Calculated properties

Q: What does r²SCAN give for RhAu4 (#87)?
A: The reflectivity at 450 nm is 60 %, the reflectivity at 550 nm is 64 %, the reflectivity at 633 nm is 65 % and the reflectivity at 650 nm is 65 %.

Q: What does r²SCAN give for Ba2Ir2Sn2B (C2/m)?
A: The reflectivity at 450 nm is 41 %, the reflectivity at 550 nm is 39 %, the reflectivity at 633 nm is 37 % and the reflectivity at 650 nm is 37 %.

Task: estimate the r²SCAN result for Sr2Rh6P5 (#139).
Answer: reflectivity at 450 nm 43 %, reflectivity at 550 nm 47 %, reflectivity at 633 nm 47 % and reflectivity at 650 nm 48 %

Task: estimate the r²SCAN result for Y4AlN3 (#194).
Answer: reflectivity at 450 nm 27 %, reflectivity at 550 nm 28 %, reflectivity at 633 nm 33 % and reflectivity at 650 nm 34 %